[PBEsol ΔSCF on r²SCAN+rVV10 geometries] clean (111) surface of copper, surface Cu atom (bonded to 9 Cu, and to Br and Sn of the adsorbate; level with the adsorbate-free surface's top heavy atom; one of 2 alike) beside reacted SnBr4 (split into Br2Sn (on Cu) and 2 × Br (on Cu)), adsorbed at a surface density of 1.14 × 10¹⁴ per cm² (remark: its lab check passed, but had no case like this; other products may be lower): Cu 2p3/2 binding energy (referenced to the Fermi level, calibrated to one measured line) = 932.78 eV, binding energy offset of the copper 2p3/2 photoemission peak from the substrate's own peak = -0.03 eV